First-principles data

HISS run on Ni8Mg in I4/mmm (remark: doubtful) finished: volume = 13 Å^3/atom
PBE0 run on Cd5HgS5Te in P3m1, at 4 GPa (remark: doubtful: the result may owe much to the strain of another method's geometry) finished: calculated band gap E_g = 1.1 eV